{"compound": "ferroelectric orthorhombic HfO2", "system": "O interstitial, defect charge -1, electron spin 1/2, point symmetry ~C1", "method": "DD-PBE0 on HSE06 geometries", "remark": "this charge is never the stable one; the electron may be partly the host's own", "total hafnium spin population [electrons]": -0.01, "total oxygen spin population [electrons]": 1.01}